First-principles data

Calculations on Cs3In3As2 [R-3m] with DFT-r2SCAN yield a density of 5.255 g/cm³, a mean distance to the nearest neighbour of 3.238 Å, a lattice constant a of 6.138 Å, a lattice constant c of 25.95 Å and a mean distance from the As site to its 3 nearest neighbours of 2.966 Å. With DFT-PBEsol, we obtain for CeLi2In [Fm-3m] a density of 5.405 g/cm³, a mean distance to the nearest neighbour of 2.993 Å, a lattice constant a of 6.913 Å and a mean distance from the Li site to its 8 nearest neighbours of 2.993 Å.